DFT results

potassium metasilicate in P2_1/c, monoclinic by r²SCAN -> electrons per atom (filled shells, K 3p) 6.0, band centre from the valence band top (filled shells, K 3p) -11.84 eV, electrons per atom (filled shells, Si 3p) 0.9, band centre from the valence band top (filled shells, Si 3p) -3.63 eV, electrons per atom (filled shells, O 2p) 5.2, band centre from the valence band top (filled shells, O 2p) -1.87 eV